| Formula | Case | Functional | Remark | Product Mayer bond order for the newly created Mo–O bond |
|---|---|---|---|---|
| the gas-phase reaction MoO2Br2 + Si(OOH)(OSiH3)3 → MoO(OOSi(OSiH3)3)(OH)Br2 | second reactant: a molecular model of a hydroperoxide; surface modeled: silica | ωB97X-D3(BJ) | the new group bends back onto the metal, which a surface may not allow | 0.81 |